Simulation summary

Sr4Sn2Sb3P [Cm] was studied in LDA (remark: doubtful: it includes the strain energy of another functional's geometry), where its excess enthalpy over a mechanical mixture of Cmc21 Sr2SnSb2 and Cmc21 Sr2SnP2 equals 26.55 meV/atom.